{"compound": "orthorhombic Nb8O", "space_group": "Fmmm", "system": "(010) facet", "method": "r²SCAN", "γ_surf [J/m²]": 2.39}
{"compound": "orthorhombic Ni8Cu3ZnGa2Ge5", "space_group": "Amm2", "system": "slab: large", "method": "r²SCAN", "remark": "−0.77 eV on another face", "atomic hydrogen adsorption energy minus CH3 adsorption energy from the r²SCAN meta-GGA [eV]": -1.26}